[HSE06, with r2SCAN's spin-orbit correction] Bi2W2O9 (Pbcn): computed energy gap of the photodiode's absorbing layer = 3.49 eV
[HSE06, with r2SCAN's spin-orbit correction] α-strontium cyanamide: computed energy gap of the photodiode's absorbing layer = 4.84 eV
[HSE06, with r2SCAN's spin-orbit correction] LaPtI (P-3m1): computed energy gap of the photodiode's absorbing layer = 1.33 eV
[HSE06, with r2SCAN's spin-orbit correction] Ba2 S8 Zr3 (C2/m): computed energy gap of the photodiode's absorbing layer = 2.39 eV
[HSE06, with r2SCAN's spin-orbit correction] CuGa2AsS2 (I-4m2): computed energy gap of the photodiode's absorbing layer = 1.20 eV
[HSE06, with r2SCAN's spin-orbit correction] MgTe (F-43m), wavelength: 266, thickness: 2000, diameter: 80, bias: 5, gap: HSE06, bands: semilocal: computed energy gap of the photodiode's absorbing layer = 3.07 eV
[HSE06, with r2SCAN's spin-orbit correction] Ac1 Al1 O3 (Pm-3m): computed energy gap of the photodiode's absorbing layer = 5.45 eV
[HSE06, with r2SCAN's spin-orbit correction] antimony(III) selenide (P2_1/c): computed energy gap of the photodiode's absorbing layer = 1.42 eV
[HSE06, with r2SCAN's spin-orbit correction] Ga1 O6 Y3 (Cmc2_1): computed energy gap of the photodiode's absorbing layer = 5.48 eV
[HSE06, with r2SCAN's spin-orbit correction] Ba2Pd(AsO4)2 (C2/m): computed energy gap of the photodiode's absorbing layer = 3.65 eV
[HSE06, with r2SCAN's spin-orbit correction] Cd3 Mg1 Se4 (P-43m): computed energy gap of the photodiode's absorbing layer = 1.92 eV
[HSE06, without spin-orbit coupling] Na2 O6 Si2 Zn1 (Fdd2): computed energy gap of the photodiode's absorbing layer = 5.80 eV
[HSE06, without spin-orbit coupling] Al1 N2 Sc1 (Pna2_1): computed energy gap of the photodiode's absorbing layer = 4.30 eV
[HSE06, with r2SCAN's spin-orbit correction] Os1 Sb1 Se1 (P2_1/c): computed energy gap of the photodiode's absorbing layer = 1.69 eV
[HSE06, with r2SCAN's spin-orbit correction] Cu1 K1 Sc2 Se4 (Cmcm): computed energy gap of the photodiode's absorbing layer = 1.47 eV
[HSE06, without spin-orbit coupling] Al1 N1 O2 Zn2 (Pca2_1), wavelength: 405, thickness: 400, diameter: 20, bias: 0.8, gap: HSE06, bands: semilocal: computed energy gap of the photodiode's absorbing layer = 3.07 eV